Calculated properties

1. (010)-oriented 180° domain boundary in polar orthorhombic ZrO2, space group Pca2_1, with the tetragonal pattern reversed and the polar layers shifted by half a cell, strained across the polar axis by 0% along a and -3% along b: HSE06 on r2SCAN+rVV10 geometries (remark: not checked against measurements) DW energy 173.3 mJ/m², barrier to translate the whole wall by one step with each O remaining in its original cation tetrahedron 461.5 mJ/m²
2. underdense amorphous InGaZnO4 of density 5.53 g/cm³, Zn atom (with a share of the trapped electrons; neighbours O at 1.94, 2.04 and 2.42 Å; nearest metal Ga at 2.49 Å; 1.68 Å from the defect) at an O vacancy (charge 0; the missing O was bonded to 1 Ga and 2 Zn; nearest metals Zn at 1.7 Å, Ga at 1.9 Å, Zn at 2.5 Å, Zn at 3.3 Å and Ga at 3.8 Å): r2SCAN meta-GGA (remark: such values missed their lab check; a learned potential made the glass; it may ionize in a larger cell) ⁶⁷Zn NQCC (C_Q) 42.2 MHz, asymmetry parameter of the nuclear quadrupole interaction 0.30